First-principles data

r2SCAN run on Ba2SrCaAg (space group P4/mmm) finished: quadrupole coupling size (Sr) = 2.06 MHz, highest NQR line (Sr) = 0.343 MHz, field gradient Vzz (Ca) = -3.45 ×10²¹ V/m², field gradient's asymmetry (Ca) = 0.00, quadrupole coupling size (Ca) = 3.40 MHz, highest NQR line (Ca) = 0.729 MHz
r2SCAN run on LaCe2Ge (space group P21/m, no. 11) finished: states at the Fermi level per eV per atom of its element (La 5d) = 0.50, states at the Fermi level per eV per atom of its element (La 4f) = 0.060, states at the Fermi level per eV per atom of its element (Ce 5d) = 0.45, states at the Fermi level per eV per atom of its element (Ce 4f) = 1.43, states at the Fermi level per eV per atom of its element (Ge 4s) = 0.013, states at the Fermi level per eV per atom of its element (Ge 4p) = 0.24
r2SCAN run on Ba4Pd2Zn (space group Cm, no. 8) finished: volume = 37.5 Å³/atom
r2SCAN run on CaIrInGa (space group C2/m) finished: absorption of a small sphere in water (400 to 700 nm) = 18 μm²/μm³, absorption of a small sphere in water (700 to 1350 nm) = 6.5 μm²/μm³
r2SCAN+rVV10 run on bismuth disulfide (space group P21, no. 4) finished: hole density of states mass = 1.8 m_e, effective density of valence states at 300 K = 6.3e+19 per cm³, distance to the next valence band = 0.16 eV
r2SCAN run on CaY2Si3O10 (space group P-1, no. 2) finished: elastic constant (C45) = 9.6 GPa, elastic constant (C46) = -9.7 GPa, elastic constant (C56) = 1.5 GPa
r2SCAN run on TiTa4 (space group R-3m, no. 166) finished: bulk modulus = 180 GPa
r2SCAN run on VPd6Zn5 (space group Cmmm, no. 65) finished: largest spin moment within a sphere = 2.12 μB
r2SCAN+U+rVV10 run on Tl2MnSnCl6 (space group R-3, no. 148) finished: electron density of states mass = 0.76 m_e, effective density of conduction states at 300 K = 1.7e+19 per cm³, distance to the next conduction band of its spin = 0.38 eV, hole mass = 1.5 m_e, hole density of states mass = 2.4 m_e, effective density of valence states at 300 K = 9.2e+19 per cm³
r2SCAN+rVV10 run on C12H18Cl3NO2Si2Ti (space group P-1) finished: volume = 11.6 Å³/atom
r2SCAN run on Zr4AuSnC2 (space group P-6m2) finished: states at the Fermi level per eV per atom of its element (Zr 4d) = 0.79, states at the Fermi level per eV per atom of its element (Au 5d) = 0.097, states at the Fermi level per eV per atom of its element (Sn 5s) = 0.015, states at the Fermi level per eV per atom of its element (Sn 5p) = 0.16, states at the Fermi level per eV per atom of its element (C 2p) = 0.12
r2SCAN run on V6CrSi (space group Pm-3, no. 200) finished: magnetisation = 0.020 T, spin polarisation at Fermi level = 6 %
r2SCAN+rVV10 run on C28H30MnN6O8S2 (space group P-1, no. 2) finished: net moment = 0.07 μB/atom
r2SCAN run on TmCuS2 (space group Pnma, no. 62) finished: field gradient Vzz (Cu) = -3.15 ×10²¹ V/m², field gradient's asymmetry (Cu) = 0.11, quadrupole coupling size (Cu) = 16.8 MHz, highest NQR line (Cu) = 8.41 MHz
HSE06 run on MgNi2TeO6 (space group P21/c, no. 14) finished: sizes of the largest moments within atomic spheres (Ni) = 1.70 μB
r2SCAN run on BaYAgS3 (space group Cmcm, no. 63) finished: electron density of states mass = 0.78 m_e, effective density of conduction states at 300 K = 1.7e+19 per cm³, distance to the next conduction band = 0.36 eV, hole mass = 0.91 m_e, hole density of states mass = 0.96 m_e, effective density of valence states at 300 K = 2.4e+19 per cm³
HSE06 run on Ba2AgAs (space group R-3m) finished: theoretical band gap = 1.09 eV
r2SCAN+rVV10 run on Na3Sn4Cl12 (space group Im-3, no. 204) finished: absorption of a small sphere in water (400 to 700 nm) = 0.99 μm²/μm³, absorption of a small sphere in water (700 to 1350 nm) = 0.95 μm²/μm³
r2SCAN run on AuSb2P (space group Cm) finished: states at Fermi level with spin-orbit coupling = 0.31 per eV per atom
r2SCAN run on Er3Fe4Ge4 (space group Immm) finished: density = 8.89 g/cm³
r2SCAN+rVV10 run on AuCl5 (space group Cmcm, no. 63) finished: volume = 27.0 Å³/atom
r2SCAN run on Tl2PbCr2O8 (space group R-3m, no. 166) finished: hole mass (in the ab plane) = 1.8 m_e, hole mass (along c) = 4.3 m_e
r2SCAN run on RbLiTiS3 (space group C2/c, no. 15) finished: distance to the next valence band = 0.10 eV
r2SCAN run on SrCaGa2N2 (space group P4mm, no. 99) finished: unscreened plasma energy of free electrons = 3.67 eV, least unscreened plasma energy over polarisations = 1.94 eV, lowest plasmon = 12.44 eV, interband onset = 0.68 eV, sunlight absorbed by an opaque piece = 57 %, daylight through a 10 nm film = 59 %
r2SCAN run on MgPd4PtSb (space group P4/mmm, no. 123) finished: shear modulus = 55.0 GPa, Young's modulus = 147 GPa, Poisson ratio = 0.34, density = 10.8 g/cm³, hydrostatic bulk modulus = 149 GPa, universal anisotropy index = 0.80
r2SCAN run on Ba6PdAg3 (space group P21/c, no. 14) finished: net moment = 0.04 μB/atom
r2SCAN run on MnCo4Ni4 (space group I4/mmm, no. 139) (remark: metallic, and in good metals electrons carry most of the heat) finished: bulk over shear modulus = 2.20, longitudinal sound speed = 6.02 km/s, transverse sound speed = 3.20 km/s, mean sound speed = 3.58 km/s, Debye temperature = 480 K, minimum lattice thermal conductivity = 1.4 W/(m K)
r2SCAN+U shifted to the HSE06 gap run on Sr2FeInO5 (space group Cmc21, no. 36) finished: refractive index at 589 nm (along a) = 2.04, refractive index at 589 nm (along b) = 2.01, refractive index at 589 nm (along c) = 2.00
r2SCAN run on Mg3RhAl3Si2 (space group P-62m, no. 189) finished: unscreened plasma energy of free electrons = 5.34 eV, least unscreened plasma energy over polarisations = 5.19 eV, lowest plasmon = 16.06 eV, sunlight absorbed by an opaque piece = 43 %, daylight through a 10 nm film = 21 %, width of hyperbolic range = 0.00 eV
r2SCAN run on AgNi2S3 (space group P-3m1, no. 164) finished: interband ε2 (0.5 eV) = 36, interband ε2 (0.75 eV) = 21, interband ε2 (1 eV) = 16, interband ε2 (1.25 eV) = 15, interband ε2 (1.5 eV) = 15, interband ε2 (2 eV) = 21
r2SCAN run on Zr3Au4Zn4 (space group Immm) finished: states at Fermi level with spin-orbit coupling = 0.47 per eV per atom
r2SCAN run on Mn3Rh4Sb (space group I4/mmm, no. 139) finished: net moment = 1.76 μB/atom